tetragonal AuAg3 (I4/mmm) ((001) biaxial strain, ε = -1%) was studied in PBEsol, where its lowest optical phonon at the zone centre (negative if imaginary) equals 98.46 cm⁻¹.